Q: What does DFT (LDA) give for SiGe in Cm, #8 (remark: doubtful)?
A: The electron effective mass is 0.25 m0.

Task: estimate the PET-MAD-S 1.6 (machine-learned potential) result for Ta2Nb3N5 in P-6m2, #187.
Answer: elastic stiffness coefficient c44 210.6 GPa

Task: estimate the rVV10 result for Co2Au3In3 in P3m1, #156 (-1.5% uniaxial deformation along [0001]) (remark: doubtful).
Answer: energy relative to the unstrained structure 0.333 meV atom⁻¹

Task: estimate the DFT (LDA) result for ZrTiN2 in R-3m.
Answer: ΔHf -2.14 eV atom⁻¹